Calculated properties

According to DFT-PBEsol, SbGaS3 (R3c) (at 0.5 GPa) (remark: doubtful) has an average nearest-neighbor distance ⟨dNN⟩ of 2.416 Å. According to DFT-r2SCAN, HfO2 (Pbcn) (remark: doubtful: two programs disagree under PBEsol) has a hole conductivity effective mass (directional harmonic mean) of 1.885 mₑ and an ω_max(Γ) of the simulation cell of 786.8 1/cm. At the DFT-PBEsol level, ferroelectric LiTaO3 (R3c, no. 161) (remark: doubtful) shows a conduction-band effective mass of 0.94 mₑ. According to DFT-PBEsol, SrHF (F-43m) (-1.5% biaxial strain in the (001) plane) has a crystal density of 3.792 g/cm³, an average nearest-neighbor distance ⟨dNN⟩ of 2.483 Å, a shortest Sr–neighbor distance in the first coordination shell of 2.483 Å, a maximum first-shell Sr–neighbour separation r_max of 2.483 Å and a perpendicular strain ε⊥ along the (001) normal of 1.063 %.